An added N atom (bonded to 2 O at 1.22 to 1.27 Å with an angle of 112°; 4.8 Å into the amorphous In2O3 from the interface) at an O vacancy with 2 N in place of 2 O beside it (charge +6; 1.3 Å into the amorphous In2O3 from the interface) in a stack of a-HfO2/a-In2O3 stack was studied in DFT-HSE06 (remark: one small model of the interface; includes a wider rearrangement of the stack; an unsure alignment; atoms move off their sites), where its intrinsic-atomic-orbital (IAO) charge of N (ground state) equals 0.37 e.

An N atom (bonded to 3 Si at 1.75 to 1.77 Å; 5.9 Å from the defect's centre; 0.9 Å into the 4H-SiC from the interface) at interstitial H (charge -1; 3.5 Å into the amorphous SiO2 from the interface) in a stack of (11-20) 4H-SiC with a nitrided SiO2 dielectric was studied in DFT-HSE06 (remark: one small model of the interface), where its intrinsic-atomic-orbital (IAO) charge of N (ground state) equals -1.08 e.

An N atom (bonded to 1 H at 1.02 Å and 2 Si at 1.75 to 1.81 Å; 2.7 Å from the defect's centre; 2.2 Å into the amorphous Si3N4 from the interface at the N face (000-1) of Al0.25Ga0.75N) at an N vacancy (charge -1; 3.7 Å into the amorphous Si3N4 from the interface at the N face (000-1) of Al0.25Ga0.75N) in a stack of Si3N4 on the polar faces of Al0.25Ga0.75N was studied in DFT-HSE06 (remark: one small model of the interface), where its intrinsic-atomic-orbital (IAO) charge of N (ground state) equals -0.97 e.

Within DFT-HSE06, an N atom (bonded to 3 Si at 1.69 to 1.78 Å; 4.3 Å from the defect's centre; 1.7 Å into the amorphous Si2N2O from the interface) at an N vacancy (charge +1; 0.7 Å into the amorphous Si2N2O from the interface) in a stack of Si2N2O on (001)-oriented Si (remark: one small model of the interface; atoms move off their sites) is found to have an intrinsic-atomic-orbital (IAO) charge of N (ground state) of -1.13 e.

An N atom (bonded to 2 Si at 1.65 to 1.66 Å with an angle of 142°; 3.3 Å from the defect's centre; 2.1 Å into the amorphous Si3N4 from the interface at the N face (000-1) of GaN) at an N vacancy (charge +1; 5.3 Å into the amorphous Si3N4 from the interface at the N face (000-1) of GaN) in a stack of Si3N4 on the polar faces of GaN was studied in DFT-HSE06 (remark: one small model of the interface; includes a wider rearrangement of the stack; atoms move off their sites; a bond of the stack has broken), where its intrinsic-atomic-orbital (IAO) charge of N (ground state) equals -1.16 e.

An N atom (bonded to 3 Si at 1.75 to 1.76 Å; 4.8 Å from the defect's centre; 5.0 Å into the amorphous Si3N4 from the other interface) at an N vacancy (charge -3; 6.2 Å into the amorphous Si3N4 from the interface) in a stack of Si3N4 capped with SiO2 was studied in DFT-HSE06 (remark: one small model of the interface; not converged with the cell's size), where its intrinsic-atomic-orbital (IAO) charge of N (ground state) equals -1.11 e.

Within DFT-HSE06, an N atom (bonded to 1 Si at 1.76 Å and 3 Ga at 1.93 to 2.00 Å; 2.0 Å from the defect's centre; 0.9 Å into the GaN from the interface) at a Ga dangling bond (backed by three N) (charge 0; spin moment 1 μB; 0.7 Å into the GaN from the interface) in a stack of SiO2 on (1-100) GaN (remark: one small model of the interface) is found to have an intrinsic-atomic-orbital (IAO) charge of N (ground state) of -0.93 e.

An N atom (bonded to 3 Ga at 1.90 to 1.93 Å; 3.3 Å from the defect's centre; 1.4 Å into the GaN from the interface at the N face (000-1) of GaN) at an N dangling bond (backed by three Ga) with S in place of the N (charge +1; spin moment 1 μB; 0.6 Å into the GaN from the interface at the N face (000-1) of GaN) in a stack of Al2SiO5 on (0001) GaN was studied in DFT-HSE06 (remark: one small model of the interface; its carriers may lie in a trap of the stack's own), where its intrinsic-atomic-orbital (IAO) charge of N (ground state) equals -0.58 e.